Relaxed structures from a DFT study of the reaction Ga(CH3)2* + H* → GaCH3* + CH4(g) (elimination from an adsorbed fragment; the group's CH3 leaves with the other site's H) at neighbouring atoms of two dimers in one row (Ge-Ga(CH3)2 and Ge-H) on otherwise H-covered Si(001)-2×1

They can include metastable forms, forms that only their symmetry keeps from distorting, and reference structures, such as a clean host or a free molecule. Many lattices were held, and may come from another functional. Learned potentials proposed many of the starting structures, and made any amorphous part.

A slab (2 C, 1 Ga, 2 Ge, 53 H and 110 Si atoms), relaxed in r2SCAN+rVV10 with the first 64 atoms held:
168
Lattice="15.3748 0 0 0 15.3748 0 0 0 27.5" pbc="T T F"
H 1.922 0.789 6
H 5.766 0.789 6
H 9.609 0.789 6
H 13.453 0.789 6
H 1.922 3.055 6
H 5.766 3.055 6
H 9.609 3.055 6
H 13.453 3.055 6
H 1.922 4.633 6
H 5.766 4.633 6
H 9.609 4.633 6
H 13.453 4.633 6
H 1.922 6.899 6
H 5.766 6.899 6
H 9.609 6.899 6
H 13.453 6.899 6
H 1.922 8.476 6
H 5.766 8.476 6
H 9.609 8.476 6
H 13.453 8.476 6
H 1.922 10.742 6
H 5.766 10.742 6
H 9.609 10.742 6
H 13.453 10.742 6
H 1.922 12.32 6
H 5.766 12.32 6
H 9.609 12.32 6
H 13.453 12.32 6
H 1.922 14.586 6
H 5.766 14.586 6
H 9.609 14.586 6
H 13.453 14.586 6
Si 1.922 1.922 6.968
Si 5.766 1.922 6.968
Si 9.609 1.922 6.968
Si 13.453 1.922 6.968
Si 1.922 5.766 6.968
Si 5.766 5.766 6.968
Si 9.609 5.766 6.968
Si 13.453 5.766 6.968
Si 1.922 9.609 6.968
Si 5.766 9.609 6.968
Si 9.609 9.609 6.968
Si 13.453 9.609 6.968
Si 1.922 13.453 6.968
Si 5.766 13.453 6.968
Si 9.609 13.453 6.968
Si 13.453 13.453 6.968
Si 0 1.922 8.327
Si 3.844 1.922 8.327
Si 7.687 1.922 8.327
Si 11.531 1.922 8.327
Si 0 5.766 8.327
Si 3.844 5.766 8.327
Si 7.687 5.766 8.327
Si 11.531 5.766 8.327
Si 0 9.609 8.327
Si 3.844 9.609 8.327
Si 7.687 9.609 8.327
Si 11.531 9.609 8.327
Si 0 13.453 8.327
Si 3.844 13.453 8.327
Si 7.687 13.453 8.327
Si 11.531 13.453 8.327
Si 3.876 0 9.681
Si 7.656 0 9.683
Si 11.565 0 9.681
Si 15.343 0 9.683
Si 3.877 3.844 9.682
Si 7.656 3.844 9.683
Si 11.565 3.843 9.681
Si 15.342 3.843 9.682
Si 3.877 7.687 9.682
Si 7.656 7.688 9.684
Si 11.563 7.687 9.683
Si 15.342 7.687 9.683
Si 3.877 11.531 9.683
Si 7.656 11.531 9.684
Si 11.563 11.532 9.683
Si 15.342 11.531 9.683
Si 1.922 0 10.955
Si 9.612 0.001 10.954
Si 1.922 3.843 10.954
Si 9.612 3.846 10.954
Si 1.922 7.688 10.955
Si 9.61 7.689 10.958
Si 1.923 11.53 10.955
Si 9.611 11.533 10.957
Si 5.764 0.002 11.12
Si 13.454 0.001 11.122
Si 5.767 3.845 11.122
Si 13.453 3.843 11.122
Si 5.766 7.687 11.123
Si 13.453 7.687 11.122
Si 5.766 11.532 11.123
Si 13.452 11.531 11.123
Si 1.922 1.922 12.269
Si 9.612 1.923 12.266
Si 1.921 5.765 12.267
Si 9.609 5.766 12.271
Si 1.923 9.609 12.271
Si 9.608 9.612 12.27
Si 1.922 13.453 12.269
Si 9.609 13.455 12.27
Si 5.765 1.922 12.521
Si 13.453 1.922 12.523
Si 5.77 5.766 12.525
Si 13.451 5.764 12.523
Si 5.766 9.609 12.522
Si 13.45 9.608 12.523
Si 5.764 13.457 12.521
Si 13.453 13.454 12.523
Si 7.796 9.59 13.748
Si 0.109 1.921 13.762
Si 3.735 1.921 13.762
Si 7.798 1.924 13.755
Si 11.421 1.923 13.762
Si 0.108 5.764 13.76
Si 3.735 5.764 13.757
Si 7.802 5.759 13.761
Si 11.42 5.764 13.764
Si 0.108 9.609 13.761
Si 3.737 9.609 13.765
Si 11.42 9.605 13.765
Si 0.109 13.453 13.761
Si 3.734 13.453 13.762
Si 7.793 13.481 13.756
Si 11.423 13.455 13.764
Si 0.718 -0.001 14.979
Si 3.125 0 14.98
Si 8.405 0.014 14.979
Si 10.812 0.003 14.981
Si 0.718 3.843 14.979
Si 3.126 3.844 14.978
Si 8.401 3.838 14.972
Si 10.809 3.842 14.982
Si 0.716 7.686 14.978
Si 3.123 7.684 14.975
Si 10.822 7.682 14.987
Si 0.718 11.53 14.979
Si 3.126 11.532 14.981
Ge 8.395 11.534 15.005
Si 10.841 11.531 14.985
Ge 8.366 7.686 15.084
H 0.184 -0.001 16.374
H 3.659 0 16.374
H 7.867 0.012 16.372
H 11.345 0.005 16.375
H 0.186 3.844 16.374
H 3.661 3.85 16.373
H 7.859 3.827 16.364
H 11.339 3.842 16.377
H 0.185 7.685 16.373
H 3.653 7.672 16.372
H 11.393 7.683 16.368
H 0.185 11.53 16.374
H 3.657 11.534 16.376
H 7.848 11.536 16.444
H 11.38 11.533 16.377
H 5.67 9.566 16.826
Ga 7.415 7.728 17.323
C 6.091 9.117 17.727
H 8.444 5.531 18.186
H 5.281 8.716 18.342
H 6.584 9.91 18.302
C 8.045 6.433 18.651
H 8.85 6.895 19.234
H 7.246 6.161 19.345

A slab (2 C, 1 Ga, 2 Ge, 53 H and 110 Si atoms), relaxed in r2SCAN+rVV10 with the first 64 atoms held:
168
Lattice="15.3748 0 0 0 15.3748 0 0 0 27.5" pbc="T T F"
H 1.922 0.789 6
H 5.766 0.789 6
H 9.609 0.789 6
H 13.453 0.789 6
H 1.922 3.055 6
H 5.766 3.055 6
H 9.609 3.055 6
H 13.453 3.055 6
H 1.922 4.633 6
H 5.766 4.633 6
H 9.609 4.633 6
H 13.453 4.633 6
H 1.922 6.899 6
H 5.766 6.899 6
H 9.609 6.899 6
H 13.453 6.899 6
H 1.922 8.476 6
H 5.766 8.476 6
H 9.609 8.476 6
H 13.453 8.476 6
H 1.922 10.742 6
H 5.766 10.742 6
H 9.609 10.742 6
H 13.453 10.742 6
H 1.922 12.32 6
H 5.766 12.32 6
H 9.609 12.32 6
H 13.453 12.32 6
H 1.922 14.586 6
H 5.766 14.586 6
H 9.609 14.586 6
H 13.453 14.586 6
Si 1.922 1.922 6.968
Si 5.766 1.922 6.968
Si 9.609 1.922 6.968
Si 13.453 1.922 6.968
Si 1.922 5.766 6.968
Si 5.766 5.766 6.968
Si 9.609 5.766 6.968
Si 13.453 5.766 6.968
Si 1.922 9.609 6.968
Si 5.766 9.609 6.968
Si 9.609 9.609 6.968
Si 13.453 9.609 6.968
Si 1.922 13.453 6.968
Si 5.766 13.453 6.968
Si 9.609 13.453 6.968
Si 13.453 13.453 6.968
Si 0 1.922 8.327
Si 3.844 1.922 8.327
Si 7.687 1.922 8.327
Si 11.531 1.922 8.327
Si 0 5.766 8.327
Si 3.844 5.766 8.327
Si 7.687 5.766 8.327
Si 11.531 5.766 8.327
Si 0 9.609 8.327
Si 3.844 9.609 8.327
Si 7.687 9.609 8.327
Si 11.531 9.609 8.327
Si 0 13.453 8.327
Si 3.844 13.453 8.327
Si 7.687 13.453 8.327
Si 11.531 13.453 8.327
Si 3.876 0 9.682
Si 7.655 0 9.684
Si 11.563 0 9.682
Si 15.342 0 9.682
Si 3.878 3.844 9.684
Si 7.655 3.844 9.685
Si 11.558 3.845 9.685
Si 15.34 3.842 9.68
Si 3.877 7.686 9.683
Si 7.656 7.687 9.684
Si 11.562 7.685 9.683
Si 15.342 7.687 9.682
Si 3.879 11.531 9.683
Si 7.656 11.531 9.683
Si 11.567 11.534 9.679
Si 15.345 11.531 9.682
Si 1.921 -0.001 10.954
Si 9.61 0.002 10.957
Si 1.92 3.841 10.951
Si 9.605 3.853 10.964
Si 1.922 7.687 10.954
Si 9.61 7.685 10.958
Si 1.924 11.529 10.956
Si 9.614 11.538 10.95
Si 5.764 0.001 11.122
Si 13.453 0.001 11.121
Si 5.767 3.846 11.127
Si 13.451 3.841 11.118
Si 5.765 7.686 11.124
Si 13.453 7.685 11.12
Si 5.767 11.53 11.125
Si 13.455 11.533 11.118
Si 1.921 1.921 12.268
Si 9.608 1.925 12.269
Si 1.915 5.762 12.263
Si 9.594 5.774 12.29
Si 1.927 9.607 12.271
Si 9.624 9.615 12.255
Si 1.921 13.452 12.268
Si 9.608 13.455 12.274
Si 5.764 1.922 12.524
Si 13.451 1.922 12.522
Si 5.765 5.768 12.533
Si 13.447 5.76 12.517
Si 5.767 9.607 12.524
Si 13.456 9.611 12.513
Si 5.762 13.455 12.524
Si 13.453 13.455 12.52
Si 7.814 9.574 13.725
Si 0.108 1.92 13.76
Si 3.732 1.92 13.762
Si 7.796 1.924 13.761
Si 11.42 1.923 13.762
Si 0.101 5.76 13.755
Si 3.726 5.761 13.755
Si 7.785 5.763 13.795
Si 11.421 5.764 13.761
Si 0.108 9.609 13.755
Si 3.737 9.604 13.772
Si 11.432 9.605 13.753
Si 0.108 13.452 13.759
Si 3.731 13.452 13.762
Si 7.79 13.48 13.762
Si 11.425 13.457 13.763
Si 3.123 -0.001 14.98
Si 8.406 0.013 14.984
Si 10.813 0.003 14.982
Si 0.714 3.842 14.977
Si 3.121 3.842 14.978
Si 8.402 3.835 14.987
Si 10.81 3.844 14.981
Si 0.704 7.683 14.969
Si 3.107 7.675 14.973
Si 10.836 7.686 14.974
Si 0.714 11.529 14.976
Si 3.121 11.531 14.98
Ge 8.407 11.52 14.988
Si 10.853 11.527 14.979
Si 0.716 15.373 14.978
Ge 8.387 7.685 15.107
H 11.421 7.691 16.349
H 3.656 -0.001 16.374
H 7.87 0.01 16.377
H 11.348 0.005 16.375
H 0.18 3.843 16.371
H 3.655 3.846 16.372
H 7.876 3.825 16.385
H 11.346 3.841 16.375
H 3.613 7.648 16.375
H 0.173 7.682 16.365
H 0.179 11.528 16.37
H 3.648 11.541 16.377
H 7.86 11.483 16.436
H 11.388 11.529 16.373
H 0.181 15.373 16.372
H 5.361 9.454 16.685
Ga 7.743 8.684 17.24
C 5.889 9.187 17.603
H 9.993 9.7 17.875
H 5.353 8.35 18.06
H 5.859 10.035 18.292
C 9.252 9.107 18.418
H 9.75 8.189 18.741
H 8.925 9.669 19.296

A slab (2 C, 1 Ga, 2 Ge, 53 H and 110 Si atoms), relaxed in r2SCAN+rVV10 with the first 64 atoms held:
168
Lattice="15.3748 0 0 0 15.3748 0 0 0 27.5" pbc="T T F"
H 1.922 0.789 6
H 5.766 0.789 6
H 9.609 0.789 6
H 13.453 0.789 6
H 1.922 3.055 6
H 5.766 3.055 6
H 9.609 3.055 6
H 13.453 3.055 6
H 1.922 4.633 6
H 5.766 4.633 6
H 9.609 4.633 6
H 13.453 4.633 6
H 1.922 6.899 6
H 5.766 6.899 6
H 9.609 6.899 6
H 13.453 6.899 6
H 1.922 8.476 6
H 5.766 8.476 6
H 9.609 8.476 6
H 13.453 8.476 6
H 1.922 10.742 6
H 5.766 10.742 6
H 9.609 10.742 6
H 13.453 10.742 6
H 1.922 12.32 6
H 5.766 12.32 6
H 9.609 12.32 6
H 13.453 12.32 6
H 1.922 14.586 6
H 5.766 14.586 6
H 9.609 14.586 6
H 13.453 14.586 6
Si 1.922 1.922 6.968
Si 5.766 1.922 6.968
Si 9.609 1.922 6.968
Si 13.453 1.922 6.968
Si 1.922 5.766 6.968
Si 5.766 5.766 6.968
Si 9.609 5.766 6.968
Si 13.453 5.766 6.968
Si 1.922 9.609 6.968
Si 5.766 9.609 6.968
Si 9.609 9.609 6.968
Si 13.453 9.609 6.968
Si 1.922 13.453 6.968
Si 5.766 13.453 6.968
Si 9.609 13.453 6.968
Si 13.453 13.453 6.968
Si 0 1.922 8.327
Si 3.844 1.922 8.327
Si 7.687 1.922 8.327
Si 11.531 1.922 8.327
Si 0 5.766 8.327
Si 3.844 5.766 8.327
Si 7.687 5.766 8.327
Si 11.531 5.766 8.327
Si 0 9.609 8.327
Si 3.844 9.609 8.327
Si 7.687 9.609 8.327
Si 11.531 9.609 8.327
Si 0 13.453 8.327
Si 3.844 13.453 8.327
Si 7.687 13.453 8.327
Si 11.531 13.453 8.327
Si 15.337 0 9.684
Si 3.878 3.846 9.687
Si 7.655 3.845 9.689
Si 11.55 3.848 9.694
Si 15.337 3.844 9.684
Si 3.875 7.682 9.677
Si 7.657 7.685 9.678
Si 11.577 7.677 9.671
Si 15.348 7.686 9.681
Si 3.875 11.536 9.677
Si 7.657 11.534 9.678
Si 11.577 11.542 9.67
Si 15.347 11.533 9.68
Si 3.878 15.372 9.688
Si 7.655 15.373 9.689
Si 11.55 15.37 9.694
Si 9.625 7.66 10.93
Si 9.625 11.558 10.93
Si 1.918 0.001 10.954
Si 1.919 3.843 10.954
Si 9.596 3.857 10.985
Si 1.926 7.687 10.955
Si 1.926 11.531 10.955
Si 9.596 15.36 10.985
Si 13.446 -0.001 11.126
Si 5.769 3.848 11.135
Si 13.446 3.845 11.127
Si 5.762 7.676 11.11
Si 13.46 7.68 11.116
Si 5.762 11.543 11.11
Si 13.46 11.538 11.115
Si 5.769 15.37 11.136
Si 9.688 9.609 12.168
Si 1.917 1.922 12.269
Si 9.601 1.922 12.28
Si 1.913 5.765 12.268
Si 9.578 5.787 12.318
Si 1.94 9.609 12.27
Si 9.578 13.431 12.318
Si 1.914 13.454 12.267
Si 5.764 1.922 12.53
Si 13.444 1.922 12.527
Si 5.769 5.773 12.545
Si 13.44 5.767 12.53
Si 5.764 9.609 12.474
Si 13.478 9.609 12.498
Si 5.77 13.444 12.546
Si 13.441 13.451 12.529
Si 7.854 9.609 13.551
Si 11.449 9.609 13.714
Si 0.104 1.922 13.761
Si 3.729 1.922 13.763
Si 7.791 1.922 13.773
Si 11.414 1.922 13.772
Si 0.101 5.766 13.763
Si 3.726 5.763 13.757
Si 7.772 5.793 13.847
Si 11.409 5.776 13.784
Si 0.121 9.609 13.752
Si 3.756 9.609 13.766
Si 7.773 13.425 13.848
Si 11.411 13.444 13.783
Si 0.102 13.452 13.762
Si 3.727 13.455 13.758
Si 0.713 -0.001 14.979
Si 3.12 -0.001 14.98
Si 8.395 0.006 15.006
Si 10.805 -0.001 14.993
Si 0.713 3.843 14.98
Si 3.12 3.844 14.98
Si 8.394 3.838 15.006
Si 10.804 3.845 14.993
Si 0.717 7.689 14.975
Si 3.125 7.684 14.975
Si 10.833 7.728 14.968
Si 0.717 11.529 14.975
Si 3.124 11.534 14.975
Si 10.836 11.491 14.966
Ge 8.384 7.808 15.07
Ge 8.387 11.408 15.072
H 11.402 7.763 16.349
H 11.408 11.458 16.346
H 0.179 -0.001 16.373
H 7.877 0.041 16.406
H 11.342 0.006 16.386
H 0.179 3.843 16.374
H 3.655 3.847 16.374
H 7.876 3.801 16.406
H 11.341 3.838 16.386
H 0.186 7.697 16.371
H 3.651 7.671 16.373
H 0.185 11.52 16.37
H 3.652 11.548 16.372
H 3.654 15.371 16.374
Ga 7.513 9.606 16.568
H 5.063 9.608 17.191
C 5.978 9.601 17.79
H 9.729 10.132 18.176
H 5.985 8.701 18.408
H 5.989 10.491 18.422
H 9.25 8.449 18.559
C 9.556 9.409 18.977
H 10.492 9.271 19.52
H 8.79 9.782 19.656

A slab (1 C, 1 Ga, 2 Ge, 49 H and 110 Si atoms), relaxed in r2SCAN+rVV10 with the first 64 atoms held:
163
Lattice="15.3748 0 0 0 15.3748 0 0 0 27.5" pbc="T T F"
H 1.922 0.789 6
H 5.766 0.789 6
H 9.609 0.789 6
H 13.453 0.789 6
H 1.922 3.055 6
H 5.766 3.055 6
H 9.609 3.055 6
H 13.453 3.055 6
H 1.922 4.633 6
H 5.766 4.633 6
H 9.609 4.633 6
H 13.453 4.633 6
H 1.922 6.899 6
H 5.766 6.899 6
H 9.609 6.899 6
H 13.453 6.899 6
H 1.922 8.476 6
H 5.766 8.476 6
H 9.609 8.476 6
H 13.453 8.476 6
H 1.922 10.742 6
H 5.766 10.742 6
H 9.609 10.742 6
H 13.453 10.742 6
H 1.922 12.32 6
H 5.766 12.32 6
H 9.609 12.32 6
H 13.453 12.32 6
H 1.922 14.586 6
H 5.766 14.586 6
H 9.609 14.586 6
H 13.453 14.586 6
Si 1.922 1.922 6.968
Si 5.766 1.922 6.968
Si 9.609 1.922 6.968
Si 13.453 1.922 6.968
Si 1.922 5.766 6.968
Si 5.766 5.766 6.968
Si 9.609 5.766 6.968
Si 13.453 5.766 6.968
Si 1.922 9.609 6.968
Si 5.766 9.609 6.968
Si 9.609 9.609 6.968
Si 13.453 9.609 6.968
Si 1.922 13.453 6.968
Si 5.766 13.453 6.968
Si 9.609 13.453 6.968
Si 13.453 13.453 6.968
Si 0 1.922 8.327
Si 3.844 1.922 8.327
Si 7.687 1.922 8.327
Si 11.531 1.922 8.327
Si 0 5.766 8.327
Si 3.844 5.766 8.327
Si 7.687 5.766 8.327
Si 11.531 5.766 8.327
Si 0 9.609 8.327
Si 3.844 9.609 8.327
Si 7.687 9.609 8.327
Si 11.531 9.609 8.327
Si 0 13.453 8.327
Si 3.844 13.453 8.327
Si 7.687 13.453 8.327
Si 11.531 13.453 8.327
Si 15.337 0 9.683
Si 3.879 3.846 9.687
Si 7.656 3.846 9.689
Si 11.55 3.848 9.693
Si 15.338 3.844 9.683
Si 3.876 7.682 9.677
Si 7.657 7.685 9.679
Si 11.576 7.677 9.672
Si 15.348 7.686 9.68
Si 3.876 11.536 9.677
Si 7.657 11.533 9.679
Si 11.575 11.541 9.671
Si 15.348 11.533 9.68
Si 3.879 15.372 9.688
Si 7.655 15.373 9.689
Si 11.55 15.37 9.693
Si 9.623 7.662 10.932
Si 9.623 11.557 10.933
Si 1.919 0.001 10.953
Si 1.919 3.842 10.953
Si 9.597 3.857 10.984
Si 1.926 7.687 10.954
Si 1.926 11.531 10.954
Si 9.596 15.361 10.984
Si 13.446 0 11.125
Si 5.77 3.848 11.135
Si 13.446 3.844 11.125
Si 5.762 7.676 11.112
Si 13.46 7.68 11.115
Si 5.762 11.542 11.111
Si 13.46 11.538 11.114
Si 5.77 15.37 11.136
Si 9.685 9.609 12.176
Si 1.918 1.922 12.268
Si 9.602 1.922 12.28
Si 1.914 5.764 12.266
Si 9.579 5.787 12.318
Si 1.939 9.609 12.269
Si 9.579 13.431 12.318
Si 1.914 13.454 12.266
Si 5.765 1.922 12.53
Si 13.445 1.922 12.526
Si 5.77 5.773 12.546
Si 13.441 5.766 12.528
Si 5.762 9.609 12.477
Si 13.478 9.61 12.496
Si 5.77 13.444 12.546
Si 13.441 13.452 12.527
Si 7.849 9.61 13.562
Si 11.451 9.61 13.714
Si 0.104 1.921 13.76
Si 3.729 1.922 13.763
Si 7.792 1.922 13.772
Si 11.415 1.921 13.772
Si 0.102 5.765 13.761
Si 3.726 5.762 13.756
Si 7.773 5.791 13.848
Si 11.412 5.773 13.782
Si 0.12 9.609 13.751
Si 3.754 9.609 13.767
Si 7.774 13.426 13.848
Si 11.412 13.444 13.781
Si 0.102 13.453 13.76
Si 3.726 13.456 13.756
Si 0.712 -0.001 14.978
Si 3.119 0 14.979
Si 8.397 0.007 15.006
Si 10.806 -0.001 14.993
Si 0.713 3.843 14.979
Si 3.12 3.843 14.98
Si 8.397 3.836 15.006
Si 10.806 3.844 14.993
Si 0.715 7.688 14.974
Si 3.122 7.683 14.974
Si 10.844 7.726 14.967
Si 0.715 11.529 14.974
Si 3.122 11.535 14.974
Si 10.843 11.492 14.968
Ge 8.396 7.802 15.074
Ge 8.395 11.416 15.077
H 11.415 7.757 16.346
H 11.416 11.46 16.346
H 0.178 -0.001 16.372
H 7.878 0.041 16.405
H 11.345 0.005 16.385
H 0.178 3.843 16.373
H 3.655 3.847 16.374
H 7.879 3.799 16.406
H 11.344 3.838 16.386
H 0.184 7.696 16.369
H 3.648 7.665 16.372
H 0.184 11.522 16.369
H 3.646 11.555 16.371
H 3.654 15.372 16.373
Ga 7.485 9.607 16.537
H 5.006 9.625 17.082
C 5.906 9.617 17.703
H 5.89 8.723 18.329
H 5.907 10.512 18.327
